Computed values

formula & space group & case & method & result \\
\hline
AgCu$_{4}$Al$_{3}$ & Pmma & neutral B interstitial, 32 atoms/cell & DFT-r2SCAN & density of states N(E) averaged over approximately E$_{F}$ ± 0.4 eV 0.206 states/eV per atom \\
BaPtBi & P$\bar{6}$m2 & - & DFT-PBEsol & density of states N(E) averaged over approximately E$_{F}$ ± 0.4 eV 0.644 states/eV per atom \\
Co3Ni5 & Cmmm & Al substituting for Ni (site 3 of 3), 1 in 20 & SOGGA & density of states N(E) averaged over approximately E$_{F}$ ± 0.4 eV 1.249 states/eV per atom; degree of spin polarisation around E$_{F}$ -67.79 %; cell spin magnetic moment 30.87 μB; maximum atom-resolved spin moment 1.676 μB \\
Ba$_{3}$Zr$_{2}$TaO$_{9}$ & P$\bar{3}$m1 & Hf substituting for Zr, on 1 of 4 sublattice sites & DFT-r2SCAN & density of states N(E) averaged over approximately E$_{F}$ ± 0.4 eV 0.189 states/eV per atom \\
Ta$_{6}$GaSb & Pm$\bar{3}$ & - & DFT-PBEsol & density of states N(E) averaged over approximately E$_{F}$ ± 0.4 eV 0.971 states/eV per atom \\
TaW$_{3}$S$_{5}$Se$_{3}$ & P3m1 & Mo substituting for W (site 1 of 3), on 1 of 9 sublattice sites & GFN1-xTB (tight binding) & density of states N(E) averaged over approximately E$_{F}$ ± 0.4 eV 0.297 states/eV per atom \\
Hf$_{2}$Pt$_{9}$Bi & P4/mmm & neutral vacancy on the Pt sublattice (site 3 of 4), 24 atoms/cell & HISS & density of states N(E) averaged over approximately E$_{F}$ ± 0.4 eV 0.263 states/eV per atom \\
L12 Pt$_{3}$In & - & Bi substituting for Pt, x_Bi = 16.7% & rVV10 & density of states N(E) averaged over approximately E$_{F}$ ± 0.4 eV 0.487 states/eV per atom \\
trimolybdenum phosphide & I$\bar{4}$2m & - & r2SCAN+rVV10 & density of states N(E) averaged over approximately E$_{F}$ ± 0.4 eV 0.662 states/eV per atom \\
Ca2Pd6Si & R-3m & - & DFT-HSE06 & density of states N(E) averaged over approximately E$_{F}$ ± 0.4 eV 0.214 states/eV per atom \\
NiAuSn$_{8}$Sb$_{10}$ & Cmmm & - & HSE03 & density of states N(E) averaged over approximately E$_{F}$ ± 0.4 eV 0.478 states/eV per atom \\
MoAl5 & P6322 & Ti substituting for Al (site 3 of 3), 1 in 30 & DFT-PBEsol & density of states N(E) averaged over approximately E$_{F}$ ± 0.4 eV 0.255 states/eV per atom \\
InAu$_{7}$Ge$_{2}$ & I4/mmm & Ni substituting for Au (4-fold site), x_Ni = 14.3% & DFT-PBEsol & density of states N(E) averaged over approximately E$_{F}$ ± 0.4 eV 0.405 states/eV per atom \\
Co$_{3}$Sn$_{7}$ & Im$\bar{3}$m & Sb substituting for Sn (7-fold site), on 1 of 28 sublattice sites & DFT (LDA) & density of states N(E) averaged over approximately E$_{F}$ ± 0.4 eV 0.508 states/eV per atom \\
AgCu$_{19}$ & P$\bar{1}$ & neutral vacancy on the Cu sublattice (site 9 of 10), 40 atoms/cell & rev-vdW-DF2 & density of states N(E) averaged over approximately E$_{F}$ ± 0.4 eV 0.298 states/eV per atom \\
SrLaO & P$\bar{1}$ & neutral vacancy on the La sublattice (site 2 of 2), 36 atoms/cell & DFT-r2SCAN & density of states N(E) averaged over approximately E$_{F}$ ± 0.4 eV 0.800 states/eV per atom \\